BaCo2Ga3 (Cmcm), neutral Ga-on-Co antisite, 24-atom cell, from the pure elements by PET-OMat-S (machine-learned potential) => E<sub>f</sub> 0.07 eV
rhombohedral V<sub>2</sub>Ti<sub>2</sub>MoC<sub>5</sub> (R3m, rhombohedral), neutral titanium antisite on the vanadium site (Ti<sub>V</sub>) (site 2 of 2), 40-atom supercell, elemental reference states by SG4 (remark: doubtful: it includes the strain energy of another functional's geometry) => E<sub>f</sub> -0.88 eV
rhombohedral Ga<sub>3</sub>B<sub>2</sub>P<sub>5</sub> (R3m, rhombohedral), neutral gallium vacancy (VGa) (site 1 of 3), 30-atom supercell, elemental reference states by DFT-PBEsol => E<sub>f</sub> 2.43 eV
TaPt2S2Se4 (P3m1), neutral S-on-Se antisite (site 2 of 4), 36-atom cell, from the pure elements by r²SCAN+rVV10 (remark: doubtful: it includes the strain energy of another functional's geometry) => E<sub>f</sub> -0.42 eV
monoclinic Ge<sub>7</sub>S<sub>2</sub>Se<sub>2</sub>Te<sub>3</sub> (Cm, monoclinic), neutral selenium antisite on the sulfur site (SeS) (site 1 of 2), 56-atom supercell, elemental reference states by DFT-PBEsol => E<sub>f</sub> 0.04 eV
tetragonal BaGeP<sub>2</sub> (I-42d, tetragonal), neutral phosphorus vacancy (VP), 32-atom supercell, elemental reference states by DFT-HSE06 (remark: doubtful: it includes the strain energy of another functional's geometry) => E<sub>f</sub> 1.56 eV
triclinic Pb<sub>4</sub>CdSTe<sub>4</sub> (P-1, triclinic), neutral lead vacancy (VPb) (next to 3 S and 3 Te), 30-atom supercell, elemental reference states by DFT-PBEsol (remark: doubtful: it relaxed to a cell whose proportions differ from the given one's by over 8%) => E<sub>f</sub> 1.69 eV
tetragonal Cu<sub>6</sub>MnWSe<sub>8</sub> (P-4m2, tetragonal), neutral selenium antisite on the copper site (SeCu) (site 2 of 3), 32-atom supercell, elemental reference states by DFT-HSE06 (remark: doubtful: it includes the strain energy of another functional's geometry) => E<sub>f</sub> 1.44 eV
BaAuIn2Ge (I4mm), neutral In vacancy, 25-atom cell, from the pure elements by DFT-r2SCAN => E<sub>f</sub> 0.85 eV
orthorhombic HfZr<sub>3</sub>Bi<sub>4</sub> (Pmmn, orthorhombic), neutral zirconium antisite on the hafnium site (ZrHf), 32-atom supercell, elemental reference states by DFT-HSE06 (remark: doubtful: it includes the strain energy of another functional's geometry) => E<sub>f</sub> -0.42 eV
NaY2AgSe4 (P2/m), neutral Na vacancy, 32-atom cell, from the pure elements by r²SCAN+rVV10 => E<sub>f</sub> 3.25 eV
monoclinic In<sub>6</sub>N<sub>2</sub>P<sub>3</sub>As (Cm, monoclinic), neutral indium vacancy (VIn) (site 2 of 4), 36-atom supercell, elemental reference states by DFT-HSE06 (remark: doubtful: it includes the strain energy of another functional's geometry) => E<sub>f</sub> 2.85 eV
monoclinic Na<sub>2</sub>YScSe<sub>4</sub> (P2/m, monoclinic), neutral scandium vacancy (VSc), 32-atom supercell, elemental reference states by SCAN+rVV10 (remark: doubtful: it includes the strain energy of another functional's geometry) => E<sub>f</sub> 8.43 eV
orthorhombic W<sub>2</sub>RuCuAl<sub>4</sub> (Pmm2, orthorhombic), neutral copper antisite on the tungsten site (CuW) (12-fold site), 32-atom supercell, elemental reference states by WC (remark: doubtful: it includes the strain energy of another functional's geometry) => E<sub>f</sub> -0.25 eV
Sr2ZnNSb (P21/m), neutral Sb vacancy, 30-atom cell, from the pure elements by r²SCAN+D3(BJ) (remark: doubtful: it includes the strain energy of another functional's geometry) => E<sub>f</sub> 3.84 eV
tetragonal Pd<sub>3</sub>Ni<sub>3</sub>GeSi<sub>5</sub> (P4mm, tetragonal), neutral oxygen interstitial (O<sub>i</sub>), 48-atom supercell, elemental reference states by optPBE-vdW (remark: doubtful: it includes the strain energy of another functional's geometry) => E<sub>f</sub> 0.70 eV
BaY2O4 (Cmcm), neutral Y vacancy, 28-atom cell, from the pure elements by r²SCAN+D3(BJ) => E<sub>f</sub> 13.24 eV
MgTi2Ir2Co2Al (P-4m2), neutral Co-on-Mg antisite, 32-atom cell, from the pure elements by SevenNet-l3i5 (machine-learned potential) => E<sub>f</sub> 1.24 eV
tetragonal Co<sub>3</sub>CuAl<sub>4</sub> (P4/mmm, tetragonal), neutral aluminum vacancy (VAl) (13-fold site), 32-atom supercell, elemental reference states by DFT-r2SCAN => E<sub>f</sub> 2.49 eV
monoclinic YScGa<sub>2</sub>N<sub>4</sub> (P2/m, monoclinic), neutral fluorine interstitial (F<sub>i</sub>), 32-atom supercell, elemental reference states by OFR2 (remark: doubtful: it includes the strain energy of another functional's geometry) => E<sub>f</sub> -0.49 eV
trigonal Hf<sub>3</sub>Ti<sub>3</sub>Ge<sub>2</sub>Si (P31m, trigonal), neutral titanium vacancy (VTi), 27-atom supercell, elemental reference states by PET-OMat-S (machine-learned potential) => E<sub>f</sub> 2.63 eV
orthorhombic perovskite KNbO<sub>3</sub>, neutral fluorine interstitial (F<sub>i</sub>), 30-atom supercell, elemental reference states by DFT-HSE06 => E<sub>f</sub> 0.95 eV
triclinic InGa<sub>6</sub>Sb<sub>7</sub> (P1, triclinic), neutral indium antisite on the antimony site (InSb) (site 7 of 7), 28-atom supercell, elemental reference states by PET-OMat-S (machine-learned potential) => E<sub>f</sub> 1.13 eV
cubic V<sub>3</sub>Ir<sub>4</sub>Al<sub>8</sub> (Pm-3m, cubic), neutral vanadium vacancy (Vac<sub>V</sub>), 30-atom supercell, elemental reference states by MS-PBEl (remark: doubtful: it includes the strain energy of another functional's geometry) => E<sub>f</sub> 0.69 eV